- ScTa4Mn5 (P4/mmm): DFT-r2SCAN (remark: metallic, and in good metals electrons carry most of the heat) K/G 1.67, P-wave velocity V_P 4.92 km s⁻¹, transverse wave speed c_T 2.84 km s⁻¹, average elastic wave velocity v_m 3.15 km s⁻¹, Debye temperature 378 K, lower limit of lattice thermal conductivity 0.96 W/m-K
- ZnAg4Sc5 (#123): DFT-r2SCAN (remark: metallic, and in good metals electrons carry most of the heat) K/G 2.35, P-wave velocity V_P 4.74 km s⁻¹, transverse wave speed c_T 2.47 km s⁻¹, average elastic wave velocity v_m 2.77 km s⁻¹, Debye temperature 305 K, lower limit of lattice thermal conductivity 0.74 W/m-K
- sinhalite (AlMgBO4): DFT-r2SCAN K/G 1.47, P-wave velocity V_P 9.95 km s⁻¹, transverse wave speed c_T 5.94 km s⁻¹, average elastic wave velocity v_m 6.57 km s⁻¹, Debye temperature 954 K, lower limit of lattice thermal conductivity 2.9 W/m-K
- Pd2Sr2Ba (#36): r2SCAN+rVV10 (remark: metallic, and in good metals electrons carry most of the heat) K/G 2.55, P-wave velocity V_P 2.79 km s⁻¹, transverse wave speed c_T 1.42 km s⁻¹, average elastic wave velocity v_m 1.59 km s⁻¹, Debye temperature 146 K, lower limit of lattice thermal conductivity 0.30 W/m-K